DFT results

When the bcc tungsten Σ17(410)[001] symmetrical tilt grain boundary is calculated with DFT (PBEsol) (remark: the same calculation in r2SCAN missed its lab check), the grain boundary energy is 2.603 J/m².